First-principles data

scandium gold oxide (ScAuO2) (P63/mmc, #194), (0001) biaxial strain, ε = +1%; hybrid DFT (HSE06); calculated smallest direct gap 3.036 eV
Ba5Ta4O15 (P-3m1), +1.6% uniaxial strain along [1-100], other dimensions held; r2SCAN50; calculated smallest direct gap 7.930 eV; energy relative to the unstrained cell 3.027 meV/atom; uniaxial stress, positive in tension 4.225 GPa